Simulation summary

When ZrO2 (polar orthorhombic Pca2₁) doped with Ba on 3.12% of the cation sublattice and charge-balanced by vacancies on 1.56% of O sites ((001) film under 0% biaxial strain, one quasirandom Zr31BaO63 supercell, lowest of the unconstrained polarization-reversal paths found, 32 f.u. reversed) is calculated with r2SCAN+rVV10 (remark: not checked against measurements), the ferroelectric switching barrier is 35.5 meV per formula unit.